Simulation summary

AlCdZnAgS4 (I-4) was studied in r2SCAN, where its atomic volume equals 22 Å3/atom.
Mg2Sc2Cu intermetallic (I4/mmm) was studied in PBEsol, where its atomic volume equals 20 Å3/atom.